Calculated properties

formula	system	theory	remark	result
(100)-oriented orthorhombic Hf0.5Zr0.5O2 on amorphous SiO2	O vacancy with added F (charge -1; 0.7 Å into the orthorhombic Hf0.5Zr0.5O2 from the interface; nearest its centre are F at 0.0 Å, Hf at 2.1 Å and Zr at 2.2 Å) in a stack	PBEsol on HSE06 geometries	atoms' shifts narrowly missed their lab check; one small model of the interface; the alloy is an ordered stand-in	defect-induced O 1s core-level binding-energy shift without final-state effects, for an individual atom 2.8 Å from the defect centre 0.13 eV; defect-induced O 1s core-level binding-energy shift without final-state effects, for an individual atom 2.9 Å from the defect centre -0.19 eV; defect-induced Si 2p core-level binding-energy shift without final-state effects, for an individual atom 2.9 Å from the defect centre -0.17 eV; mean defect-induced chemical shift of the oxygen 1s binding energy (initial state, 2 atoms, lower-valued of 2 environments at 3.0 Å from the defect centre) -0.23 eV; defect-induced O 1s core-level binding energy shift (initial-state approximation, single atom at 3.0 Å from the defect centre, higher-valued of 2 groups there) -0.16 eV; defect-induced Si 2p core-level binding-energy shift without final-state effects, for an individual atom 3.0 Å from the defect centre -0.17 eV
Si(110)/SiO2/HfO2 stack	interstitial H (charge +1; 0.2 Å into the amorphous SiO2 from the SiO2/HfO2 interface nearest the channel's lower face; nearest its centre are H at 0.0 Å, O at 1.0 Å and O at 1.8 Å) in a stack	PBEsol on HSE06 geometries	atoms' shifts narrowly missed their lab check; one small model of the interface	defect-induced O 1s core-level binding-energy shift without final-state effects, for an individual atom 1.0 Å from the defect centre 1.22 eV; defect-induced O 1s core-level binding-energy shift without final-state effects, for an individual atom 1.8 Å from the defect centre 0.62 eV; defect-induced Si 2p core-level binding-energy shift without final-state effects, for an individual atom 2.2 Å from the defect centre 0.52 eV; defect-induced O 1s core-level binding-energy shift without final-state effects, for an individual atom 2.5 Å from the defect centre 0.28 eV; defect-induced O 1s core-level binding-energy shift without final-state effects, for an individual atom 2.6 Å from the defect centre 0.19 eV; defect-induced Hf 4f core-level binding-energy shift without final-state effects, for an individual atom 2.7 Å from the defect centre 0.05 eV
SiO2 on the (0001) and (000-1) surfaces of 4H-SiC	O vacancy with added 2 H (charge +2; 1.2 Å into the amorphous SiO2 from the interface at the Si face (0001) of 4H-SiC; nearest its centre are O at 1.2 Å, O at 2.1 Å and Si at 2.2 Å) in a stack	PBEsol on HSE06 geometries	atoms' shifts narrowly missed their lab check; one small model of the interface; the passivant doesn't stay bonded at the defect	defect-induced O 1s core-level binding-energy shift without final-state effects, for an individual atom 1.2 Å from the defect centre 0.97 eV; defect-induced O 1s core-level binding-energy shift without final-state effects, for an individual atom 2.1 Å from the defect centre 2.98 eV; defect-induced Si 2p core-level binding-energy shift without final-state effects, for an individual atom 2.2 Å from the defect centre 1.57 eV; defect-induced O 1s core-level binding-energy shift without final-state effects, for an individual atom 2.2 Å from the defect centre 1.29 eV; defect-induced Si 2p core-level binding-energy shift without final-state effects, for an individual atom 2.6 Å from the defect centre 0.80 eV; defect-induced Si 2p core-level binding-energy shift without final-state effects, for an individual atom 2.8 Å from the defect centre 0.97 eV
amorphous ZrO2 on amorphous Al2O3	O vacancy (charge +2; 1.1 Å into the amorphous Al2O3 from the interface; nearest its centre are O at 1.5 Å, Al at 1.7 Å and Al at 2.2 Å) in a stack	PBEsol on HSE06 geometries	atoms' shifts narrowly missed their lab check; one small model of the interface	defect-induced O 1s core-level binding-energy shift without final-state effects, for an individual atom 1.5 Å from the defect centre 0.87 eV; defect-induced Al 2p core-level binding-energy shift without final-state effects, for an individual atom 1.7 Å from the defect centre 0.74 eV; defect-induced Al 2p core-level binding-energy shift without final-state effects, for an individual atom 2.2 Å from the defect centre 0.75 eV; defect-induced O 1s core-level binding-energy shift without final-state effects, for an individual atom 2.2 Å from the defect centre 1.23 eV; defect-induced O 1s core-level binding-energy shift without final-state effects, for an individual atom 2.4 Å from the defect centre 1.03 eV; defect-induced Zr 3d core-level binding-energy shift without final-state effects, for an individual atom 2.4 Å from the defect centre 0.54 eV
interface model of monoclinic HfO2(001) on a-SiO2	regular Si atom (as a self-trapping site) (charge -2; 1.4 Å into the amorphous SiO2 from the interface; nearest its centre are Si at 0.0 Å, O at 1.7 Å and O at 1.7 Å) in a stack	PBEsol on HSE06 geometries	atoms' shifts narrowly missed their lab check; one small model of the interface; atoms move off their sites	defect-induced O 1s XPS binding energy shift in the initial-state approximation for an atom located 3.7 Å from the center of the defect, ranked 3rd of the 3 types there in descending order of value -0.74 eV; initial-state ΔBE(O 1s) due to the defect (single atom, 2nd highest ΔBE of 3 site types 3.7 Å from defect center) -0.58 eV; defect-induced O 1s core-level binding energy shift (initial-state approximation, single atom at 3.7 Å from the defect centre, highest-valued of 3 groups there) -0.51 eV; initial-state O 1s core-level shift (CLS) in binding energy due to the defect for a single atom at 3.8 Å from its centre (lower in value of 2 inequivalent sites there) -0.74 eV; defect-induced O 1s core-level binding energy shift (initial-state approximation, single atom at 3.8 Å from the defect centre, higher-valued of 2 groups there) -0.41 eV
nitrided SiO2 on Si-lattice-matched strained Si0.75Ge0.25(110)	Si dangling bond (backed by two Si and one Ge) (charge 0; spin moment 1 μB; 0.7 Å into the Si0.75Ge0.25 from the interface; nearest its centre are Si at 0.0 Å, Si at 2.3 Å and Si at 2.3 Å) in a stack	PBEsol on HSE06 geometries	atoms' shifts narrowly missed their lab check; one small model of the interface	defect-induced O 1s core-level binding-energy shift without final-state effects, for an individual atom 3.9 Å from the defect centre -0.01 eV; initial-state ΔBE(Si 2p) due to the defect (avg. of 2 atoms, 3.9 Å from defect center) -0.01 eV; defect-induced Ge 2p core-level binding-energy shift without final-state effects, for an individual atom 3.9 Å from the defect centre 0.00 eV; defect-induced O 1s core-level binding-energy shift without final-state effects, for an individual atom 4.0 Å from the defect centre -0.02 eV; defect-induced Si 2p core-level binding-energy shift without final-state effects, for an individual atom 4.0 Å from the defect centre 0.00 eV; defect-induced Si 2p core-level binding-energy shift without final-state effects, for an individual atom 4.1 Å from the defect centre -0.01 eV
Al2O3 on As-terminated In0.5Ga0.5As(001)	interstitial H (charge +1; 0.3 Å into the amorphous Al2O3 from the interface; nearest its centre are H at 0.0 Å, O at 1.0 Å and H at 2.2 Å) in a stack	PBEsol on HSE06 geometries	atoms' shifts narrowly missed their lab check; one small model of the interface; the alloy is an ordered stand-in; includes a wider rearrangement of the stack	defect-induced O 1s core-level binding energy shift (initial-state approximation, single atom at 3.3 Å from the defect centre, higher-valued of 2 groups there) 0.39 eV; defect-induced Al 2p core-level binding-energy shift without final-state effects, for an individual atom 3.4 Å from the defect centre -0.19 eV; initial-state O 1s core-level shift (CLS) in binding energy due to the defect for a single atom at 3.4 Å from its centre (lower in value of 2 inequivalent sites there) 0.37 eV; defect-induced O 1s core-level binding energy shift (initial-state approximation, single atom at 3.4 Å from the defect centre, higher-valued of 2 groups there) 0.72 eV; initial-state O 1s core-level shift (CLS) in binding energy due to the defect for a single atom at 3.5 Å from its centre (lower in value of 2 inequivalent sites there) 0.17 eV; defect-induced O 1s core-level binding energy shift (initial-state approximation, single atom at 3.5 Å from the defect centre, higher-valued of 2 groups there) 0.51 eV